Simulation summary

compound & lab value & method & highest phonon at Γ without the LO shift by HSE06 [cm⁻¹] & most imaginary phonon (negative, or 0 if there is none) by HSE06 [cm⁻¹] & lowest optical phonon at Γ (negative if imaginary) by HSE06 [cm⁻¹] & lowest phonon among the waves that double the cell (negative if imaginary) by HSE06 [cm⁻¹] & top of the phonon spectrum by HSE06 [cm⁻¹] \\
\hline
VO$_2$(B) & VO2 (low-temperature phase, P21/c): highest zone-centre phonon 710 cm⁻¹ (infrared-active, E perpendicular to a_m, infrared spectroscopy) & HSE06, harmonic & 967 & -257 & -257 & -254 & 1070 \\